First-principles data

Crystal	Symmetry	System	Functional	Result
InAlSb2	P-4m2	+1.6% uniaxial strain along [001]	PBE+D4	mean electron mass 0.04 m_e
trigonal C4PbSi4Sn	P3m1	+0.8% biaxial strain in the (0001) plane	DFT-LDA	density of states within about 0.2 eV of the Fermi level 0.177 states/eV per atom; energy relative to the unstrained cell 2.168 meV/atom; mean in-plane stress, positive in tension 2.936 GPa
monoclinic Ge6Si5Sn	C2	+3% uniaxial strain along [010], other dimensions held	AM05	calculated smallest direct gap 0.445 eV
defect chalcopyrite zinc gallium sulfide	I-4	-	HSE06@PBE	calculated smallest direct gap 3.522 eV